{"compound": "high-pressure Ama2 lithium borohydride", "system": "germanium atom occupying a boron lattice site (Ge_B), 1/8 substitution", "method": "TASK", "net spin magnetic moment per cell [μB]": 1, "maximum local spin moment [μB]": 0.162}
{"compound": "Ca3AsP2", "space_group": "P-62m", "system": "gallium atom occupying an arsenic lattice site (Ga_As), 1/6 substitution", "method": "SCAN+rVV10", "net spin magnetic moment per cell [μB]": 2, "maximum local spin moment [μB]": 0.347}
{"compound": "KFeFCl2", "space_group": "P4/mmm", "system": "bromine atom occupying a fluorine lattice site (Br_F), 1/6 substitution", "method": "r2SCAN+rVV10", "net spin magnetic moment per cell [μB]": 0.000, "maximum local spin moment [μB]": 3.470}
{"compound": "Cu2ZnSnS4", "space_group": "Pmn21", "system": "V substituting for Sn, 1 in 4", "method": "r²SCAN", "net spin magnetic moment per cell [μB]": 1, "maximum local spin moment [μB]": 1.285}
{"compound": "AcCN2F", "space_group": "P2_1/m", "system": "boron atom occupying a carbon lattice site (B_C), 1/6 substitution", "method": "SCAN+rVV10", "net spin magnetic moment per cell [μB]": 1, "maximum local spin moment [μB]": 0.391}
{"compound": "JBW-type silica", "system": "neutral silicon vacancy (V_Si) (site 2 of 2), periodic cell with 36 atoms", "method": "PBEsol+SOC", "net spin magnetic moment per cell [μB]": 3.998, "maximum local spin moment [μB]": 0.734, "maximum on-site orbital magnetic moment (absolute value) [μB]": 0.004}
{"compound": "La2MoO6", "space_group": "I4_1/acd", "system": "sodium atom occupying a molybdenum lattice site (Na_Mo), 1/4 substitution", "method": "GGA-PBEsol", "remark": "doubtful: the cell isn't fully relaxed", "net spin magnetic moment per cell [μB]": 5, "maximum local spin moment [μB]": 0.788}
{"compound": "chalcopyrite CuBS2", "system": "nickel atom occupying a boron lattice site (Ni_B), 1/10 substitution", "method": "r2SCAN+rVV10", "net spin magnetic moment per cell [μB]": 2.962, "maximum local spin moment [μB]": 1.254}
{"compound": "MnPdTe2", "space_group": "R3m", "system": "phosphorus atom occupying a tellurium lattice site (P_Te) (next to 3 Mn and 1 Pd), 1/14 substitution", "method": "HSE", "net spin magnetic moment per cell [μB]": 24.11, "maximum local spin moment [μB]": 4.264}
{"compound": "MgSc2GeO6", "space_group": "R3", "system": "zirconium atom occupying a scandium lattice site (Zr_Sc) (site 1 of 2), 1/14 substitution", "method": "r²SCAN", "net spin magnetic moment per cell [μB]": 1, "maximum local spin moment [μB]": 0.286}
{"compound": "In6NP3As2", "space_group": "Pm", "system": "neutral indium vacancy (V_In) (site 5 of 6), periodic cell with 24 atoms", "method": "HSE", "remark": "doubtful: a missing or small moment may come from starting with too little spin, or none", "net spin magnetic moment per cell [μB]": 0.000, "maximum local spin moment [μB]": 0.000}
{"compound": "In2Al2PAs3", "space_group": "P-4m2", "system": "tin atom occupying a phosphorus lattice site (Sn_P), 1/4 substitution", "method": "r²SCAN", "remark": "doubtful: the k-mesh, or the interpolation on it, may be too coarse", "net spin magnetic moment per cell [μB]": 0.333, "maximum local spin moment [μB]": 0.075}
{"compound": "UScS3", "space_group": "Cmcm", "system": "Y substituting for Sc, 1 in 6", "method": "HISS", "net spin magnetic moment per cell [μB]": 17.31, "maximum local spin moment [μB]": 2.451}
{"compound": "Ga2Al2B3As7", "space_group": "I-4m2", "system": "sulfur atom occupying an arsenic lattice site (S_As) (site 1 of 4), dopant: S, 7.14%", "method": "r²SCAN", "net spin magnetic moment per cell [μB]": 1, "maximum local spin moment [μB]": 0.342}
{"compound": "Sc5GaN6", "space_group": "Pmmm", "system": "neutral scandium vacancy (V_Sc) (site 2 of 3), periodic cell with 48 atoms", "method": "r²SCAN", "remark": "doubtful: the moment doesn't fit the electron count, so bands are partly filled on this k-mesh", "net spin magnetic moment per cell [μB]": 1.218, "maximum local spin moment [μB]": 0.225}
{"compound": "cinnabar-type mercury selenide", "space_group": "P3_221", "system": "molybdenum atom occupying a mercury lattice site (Mo_Hg), 1/12 substitution", "method": "mBEEF", "remark": "doubtful: the moment doesn't fit the electron count, so bands are partly filled on this k-mesh", "net spin magnetic moment per cell [μB]": 2.438, "maximum local spin moment [μB]": 2.182}